Simulation summary

Q: What does r2SCAN meta-GGA give for Co2HgRhSc4 in No. 166 ((0001)-plane biaxial strain: +2.4%, cell clamped out of plane)?
A: The net magnetization is 0.28 μ_B/atom.